Crystal	Case	Method	Remark	Mean distance from H to 2 In neighbours (for the defect's H, 64-site cell, one k-point) [Å]
CuAu-I ordered InGaAs2	complex of a missing As atom and the H interstitial, ordered In and Ga in alternate (001) planes (the actual alloy is mostly disordered), charge +2, point group C2v	PBEsol at r²SCAN's lattice	the structure may be metastable in r2SCAN	2.008